Calculated properties

Formula, System, Functional, Remark, Result
"P-substituted Si3Ge (P-4m2 host, 0.521% P occupancy of the Si sites, 1.9×10²⁰ dopants per cm³)", "ordered alloy, neutral dopants repeated periodically, site with 4 Si neighbors, r2SCAN lattice constants of the undoped host, site symmetry -42m, SOC neglected", r2SCAN, "not checked against measurements; another form is close in energy, and other methods may prefer it", "E_F − E_C (rigid-band approximation, undoped host at the same electron concentration) 0.226 eV; density of states at the Fermi energy for a rigid-band model of the pristine host with equal electron density 2.1e+21 per eV per cm³"
Ta-doped cubic SrTiO3 (Pm-3m) with 6.25% of the Ti sites substituted (1.0×10²¹ cm⁻³), "periodic neutral impurities, r2SCAN lattice of the undoped host, spin-orbit coupling neglected", LAK on r2SCAN geometries, not checked against measurements; forms that distort the whole host were lower, E_F − E_C 0.152 eV
"hydrogen-doped α-Ga2O3 (R-3c), 2.08% O-site substitution, 1.3×10²¹ cm⁻³", "periodic neutral impurities, r2SCAN lattice of the undoped host, spin-orbit coupling neglected", LAK on r2SCAN geometries, not checked against measurements, "E_F − E_C (rigid-band approximation, undoped host at the same electron concentration) 1.258 eV; density of states at the Fermi energy for a rigid-band model of the pristine host with equal electron density 2e+21 per eV per cm³"
P63mc phase of GaN incorporating 1.2×10²¹ Hf atoms per cm³ in place of 2.78% of its Ga atoms, "periodic neutral impurities, r2SCAN lattice of the undoped host, spin-orbit coupling neglected", LAK on r2SCAN geometries, not checked against measurements, "E_F − E_C (rigid-band approximation, undoped host at the same electron concentration) 1.299 eV; density of states at the Fermi energy for a rigid-band model of the pristine host with equal electron density 2e+21 per eV per cm³"